First-principles data

1. aqueous conversion of [Ag(C3H4N2)(H2O)3]⁺ (roughly tetrahedral, singlet, ligand bound by 1 ring N, protonated at ring N) to [Ag(C3H4N2)(H2O)]⁺ (linear, singlet, ligand bound by 1 ring N, protonated at ring N), balanced by liquid water; ligand, in any protonation state: pyrazole: r2SCAN-D4/SMD//B3LYP-D4 with no outer waters (remark: not checked against measurements) standard ΔG at 25 °C -11.5 kJ/mol
2. clean (0001) face of β-Si3N4, reaction Hf(NMe2)4 → Hf(NMe2)3* + NMe2* (dissociative adsorption), A = 1.50 nm² per surface cell: r2SCAN+rVV10 (remark: the saddle may be that of another motion) ΔE_ZPE of the intrinsic activation barrier (adsorbed state → TS) -0.01 eV, zero-point energy correction to the transition-state energy relative to the separated reactants 0.08 eV
3. adsorbate-free Si(100) with buckled Si-Si dimers in a p(2×2) arrangement, I atom (bonded to Hf, and to Si of the surface; one of 2 alike) of intact adsorbed HfI4, adsorbed at an areal density of 0.85/nm²: PBEsol ΔSCF on r2SCAN+rVV10 geometries (remark: its lab check passed, but had no case like this) I 3d5/2 core-electron binding energy (CEBE) from the adsorbate-free substrate's vacuum level on a scale anchored to one measured line 625.21 eV
4. electron-impact cracking of FeF2(CO)3 gas to FeF(CO)3⁺ + F + 2e⁻: ωB97M-V//ωB97X-D3(BJ) (remark: not checked against measurements) 0 K thermochemical threshold energy 11.60 eV
5. O vacancy near the amorphous HfO2/amorphous In3GaZn2O8 interface, interface 2, depth 1.6 Å into a-In3GaZn2O8, CN(Hf) = 1, CN(In) = 2, CN(Zn) = 1: hybrid DFT (HSE06) (remark: one site in one model) net spin magnetic moment in charge state 0 0.00 μ_B, smallest Zn-In spacing across the vacancy for defect charge 0 3.04 Å
6. wurtzite gallium(III) nitride, diffusion of Ga-site Zn via Ga vacancies, path: the lowest for long-range travel within one plane, charge -4: DFT (r2SCAN) (remark: the pair may not be bound; a rival form or path lies close; not checked against measurements) minimum eigenvalue of ΔPij = Pij(saddle) − ⟨Pij(ground state)⟩, averaged over orientations, P being the elastic dipole tensor (positive for expansion) -11.4 eV, ΔP2 (ΔP1 ≤ ΔP2 ≤ ΔP3), principal values of the saddle-point elastic dipole minus the orientation-averaged ground-state dipole, positive = expansive -2.7 eV, ΔP_max, largest principal elastic dipole of the transition state after subtracting the orientation-averaged ground-state dipole (positive for dilatation of the crystal) 5.5 eV
7. gas-phase reaction AgBr → Ag + Br: a collision-limit estimate on ωB97M(2)//PBE0-D3(BJ) (remark: not checked against measurements) upper bound on log10(k∞/s⁻¹) at 200 °C -16.0, upper bound on log10(k∞/s⁻¹) at 300 °C -10.7, upper bound on log10(k∞/s⁻¹) at 400 °C -7.0
8. clean TiN(100) surface, reaction Mo(NtBu)2(NMe2)2 → Mo(NtBu)2(NMe2)* + NMe2* (Mo(NtBu)2(NMe2)2 = bis(tert-butylimido)bis(dimethylamido)molybdenum) at a full inhibitor layer of pyridine (bound by pyridine → C5H4N* + ½ H2; 4.5 per nm²), A = 1.78 nm² per cell: optB88-vdW//r2SCAN+rVV10 (remark: not checked against measurements; a structure isn't fully relaxed; from a constrained structure, not a true saddle) energy of the transition state with respect to the separated reactants 3.23 eV, ETS − EIS, with the adsorbed state as initial state (IS) 4.19 eV, ΔE‡ shift of the TS level by the inhibitor (inhibited − uninhibited, best site on each) 5.85 eV